First-principles data

Crystal, Space group, System, Method, Remark, Isotropic hyperfine parameter a for ²⁷Al [MHz], ²⁷Al dipolar hyperfine coupling b (A∥ = a_iso + 2b) [MHz]
α-aluminium oxide, #167, "pair made of a Ca atom occupying an Al lattice site and a Ge atom occupying an Al lattice site, charge -1, spin 1/2, about C3 symmetry, nucleus: Al with 6 O at 1.82 to 1.99 Å, 2.83 Å from the atom with the most spin, mean of 3 alike", DD-PBE0 on HSE06 geometries, this charge is never the stable one; the isotropic part lacks core polarization, -4.49, 0.48